Simulation summary

According to r2SCAN, flat-constrained layered hexagonal GaN with 4.17% As substitution on the anion sublattice (Ga₄₈N₄₆As₂ supercell, zero stress) (remark: not checked against measurements) has a relative energy with respect to the wurtzite phase of 518.1 meV per formula unit.
At the LDA level, zinc blende ZnO with Li on 8.33% of the cation sites and B on 8.33% of the cation sites (stress-free, one quasi-random Zn40Li4B4O48 cell) (remark: not checked against measurements) shows a relative energy with respect to the wurtzite phase of -25.2 meV per formula unit.
According to HSE06 on r2SCAN+rVV10 geometries, NaCl-type AlN with silicon substituting for 8.33% of the cations and carbon for 8.33% of the anions (cell and ions relaxed to zero stress, single Al₄₄Si₄C₄N₄₄ SQS cell) (remark: the same calculation in r2SCAN+rVV10 missed its lab check) has a relative energy with respect to the wurtzite phase of 385.7 meV per formula unit.
According to r2SCAN+rVV10, planar-constrained hexagonal h-AlN with 8.33% of the cations replaced by Li and 16.7% by Hf (cell and ions relaxed to zero stress, single Al₃₆Hf₈Li₄N₄₈ SQS cell) (remark: not checked against measurements) has a relative energy with respect to the wurtzite phase of 99.3 meV per formula unit.
At the LDA level, ZB GaN containing 12.5% magnesium and 4.17% tungsten (cation basis) (cell and ions relaxed to zero stress, single Ga₄₀Mg₆W₂N₄₈ SQS cell) (remark: not checked against measurements) shows a relative energy with respect to the wurtzite phase of 14.2 meV per formula unit.
According to HSE06 on r2SCAN+rVV10 geometries, layered hexagonal (held flat) AlN with Sr on 12.5% of the cation sites and Ge on 12.5% of the cation sites (stress-free, one quasi-random Al36Sr6Ge6N48 cell) (remark: not checked against measurements) has a relative energy with respect to the wurtzite phase of 339.8 meV per formula unit.
At the HSE06 on r2SCAN+rVV10 geometries level, ZB GaN containing 8.33% calcium and 4.17% niobium (cation basis) (cell and ions relaxed to zero stress, single Ga₄₂Ca₄Nb₂N₄₈ SQS cell) (remark: not checked against measurements) shows a relative energy with respect to the wurtzite phase of 73.1 meV per formula unit.
According to PBEsol, layered hexagonal (held flat) ZnO with Li on 8.33% of the cation sites and Y on 8.33% of the cation sites (stress-free, one quasi-random Zn40Li4Y4O48 cell) (remark: not checked against measurements) has a relative energy with respect to the wurtzite phase of 72.1 meV per formula unit.
According to LDA, layered hexagonal phase of Zn₀.₆₇Mg₀.₃₃O with indium on 8.33% of the cation sites and a compensating cation-vacancy concentration of 4.17% of those sites, constrained to stay flat (cell and ions relaxed to zero stress, single Zn₂₆Mg₁₆In₄O₄₈ SQS cell) (remark: not checked against measurements) has a relative energy with respect to the wurtzite phase of -3.0 meV per formula unit.
According to r2SCAN, layered hexagonal (held flat) Zn0.67Mg0.33O with Sc on 8.33% of the cation sites and compensating vacancies on 4.17% of the cation sites (stress-free, one quasi-random Zn26Mg16Sc4O48 cell) (remark: not checked against measurements) has a relative energy with respect to the wurtzite phase of -0.1 meV per formula unit.
According to r2SCAN, zinc blende ZnO doped with Sc on 8.33% of cation sites, charge-compensated by cation vacancies on 4.17% of cation sites (cell and ions relaxed to zero stress, single Zn₄₂Sc₄O₄₈ SQS cell) (remark: not checked against measurements) has a relative energy with respect to the wurtzite phase of 14.8 meV per formula unit.
According to PBEsol, rock salt AlN with Li on 2.08% of the cation sites and Si on 4.17% of the cation sites (stress-free, one quasi-random Al45Si2LiN48 cell) (remark: the same calculation in r2SCAN+rVV10 missed its lab check) has a relative energy with respect to the wurtzite phase of 214.2 meV per formula unit.